Task: estimate the the Boltzmann equation for a metal (r²SCAN, scaled by Ziman's formula, with PBEsol's spin-orbit correction) result for rhombohedral GeSbTe₃ (#160).
Answer: phonon-limited resistivity at 77 K by Ziman's formula in r2SCAN, with any correction for spin-orbit coupling 13.20 μΩ cm

Q: What does the Boltzmann equation for a metal (r²SCAN, scaled by Ziman's formula, with PBEsol's spin-orbit correction) give for LaSnBi (Cmcm) (spin-orbit: if heavy)?
A: The phonon-limited resistivity at 77 K by Ziman's formula in r2SCAN, with any correction for spin-orbit coupling is 7.84 μΩ cm.

Task: estimate the the Boltzmann equation for a metal (r²SCAN, scaled by Ziman's formula, with PBEsol's spin-orbit correction) result for rhombohedral Bi₈AuPd₃ (#148).
Answer: phonon-limited resistivity at 77 K by Ziman's formula in r2SCAN, with any correction for spin-orbit coupling 17.90 μΩ cm

Q: What does the Boltzmann equation for a metal (r²SCAN, scaled by Ziman's formula, with PBEsol's spin-orbit correction) give for Ti2TlC (R-3m)?
A: The phonon-limited resistivity at 77 K by Ziman's formula in r2SCAN, with any correction for spin-orbit coupling is 1.68 μΩ cm.

Task: estimate the the Boltzmann equation for a metal (r²SCAN, scaled by Ziman's formula, with PBEsol's spin-orbit correction) result for hexagonal Sn₂Ta (#180) (spin-orbit: if heavy).
Answer: phonon-limited resistivity at 77 K by Ziman's formula in r2SCAN, with any correction for spin-orbit coupling 13.74 μΩ cm

Q: What does the Boltzmann equation for a metal (r²SCAN, scaled by Ziman's formula, with PBEsol's spin-orbit correction) give for tetragonal Pt₉TaSc₂ (#123)?
A: The phonon-limited resistivity at 77 K by Ziman's formula in r2SCAN, with any correction for spin-orbit coupling is 3.79 μΩ cm.

Task: estimate the the Boltzmann equation for a metal (r²SCAN, scaled by Ziman's formula, with PBEsol's spin-orbit correction) result for LuZrPd6 (Fm-3m) (spin-orbit: if heavy).
Answer: phonon-limited resistivity at 77 K by Ziman's formula in r2SCAN, with any correction for spin-orbit coupling 0.84 μΩ cm

Q: What does the Boltzmann equation for a metal (r²SCAN, scaled by Ziman's formula, with PBEsol's spin-orbit correction) give for tetragonal Au₃Ag₂Pd₃ (#119) (spin-orbit: if heavy)?
A: The phonon-limited resistivity at 77 K by Ziman's formula in r2SCAN, with any correction for spin-orbit coupling is 0.64 μΩ cm.

Task: estimate the the Boltzmann equation for a metal (r²SCAN, scaled by Ziman's formula, with PBEsol's spin-orbit correction) result for ZrGeSb (P4/nmm) (spin-orbit: if heavy).
Answer: phonon-limited resistivity at 77 K by Ziman's formula in r2SCAN, with any correction for spin-orbit coupling 3.71 μΩ cm

Task: estimate the the Boltzmann equation for a metal (r²SCAN, scaled by Ziman's formula, with PBEsol's spin-orbit correction) result for orthorhombic ordered Hf₁.₅Zr₀.₅B₃ (#38) (spin-orbit: if heavy).
Answer: phonon-limited resistivity at 77 K by Ziman's formula in r2SCAN, with any correction for spin-orbit coupling 1.44 μΩ cm

Task: estimate the the Boltzmann equation for a metal (r²SCAN, scaled by Ziman's formula, with PBEsol's spin-orbit correction) result for Ta2CP (P63/mmc) (spin-orbit: if heavy).
Answer: phonon-limited resistivity at 77 K by Ziman's formula in r2SCAN, with any correction for spin-orbit coupling 2.39 μΩ cm

Q: What does the Boltzmann equation for a metal (r²SCAN, scaled by Ziman's formula, with PBEsol's spin-orbit correction) give for TiBi4 (P4/mcc)?
A: The phonon-limited resistivity at 77 K by Ziman's formula in r2SCAN, with any correction for spin-orbit coupling is 27.03 μΩ cm.

Q: What does the Boltzmann equation for a metal (r²SCAN, scaled by Ziman's formula, with PBEsol's spin-orbit correction) give for hexagonal Hf₃CaB₈ (#191)?
A: The phonon-limited resistivity at 77 K by Ziman's formula in r2SCAN, with any correction for spin-orbit coupling is 1.41 μΩ cm.

Task: estimate the the Boltzmann equation for a metal (r²SCAN, scaled by Ziman's formula, with PBEsol's spin-orbit correction) result for PtBi3 (Im-3).
Answer: phonon-limited resistivity at 77 K by Ziman's formula in r2SCAN, with any correction for spin-orbit coupling 35.02 μΩ cm

Q: What does the Boltzmann equation for a metal (r²SCAN, scaled by Ziman's formula, with PBEsol's spin-orbit correction) give for rhombohedral Sn₄IrNi₂ (#166) (spin-orbit: if heavy)?
A: The phonon-limited resistivity at 77 K by Ziman's formula in r2SCAN, with any correction for spin-orbit coupling is 1.87 μΩ cm.

Q: What does the Boltzmann equation for a metal (r²SCAN, scaled by Ziman's formula, with PBEsol's spin-orbit correction) give for tetragonal Bi₂La₃Te₃ (#129) (spin-orbit: if heavy)?
A: The phonon-limited resistivity at 77 K by Ziman's formula in r2SCAN, with any correction for spin-orbit coupling is 6.79 μΩ cm.